DFT results

double perovskite TaLa2NaO6 | HSE12s+SOC | computed band gap: 6.02 eV
Ag2ZnSiTe4 (I-42m) | DFT-HSE06 | computed band gap: 0.97 eV